{"compound": "KSeO2Cl", "space_group": "P21/m, no. 11", "method": "HSE06", "calculated least direct gap [eV]": 2.97, "calculated band gap with spin-orbit coupling [eV]": 2.96}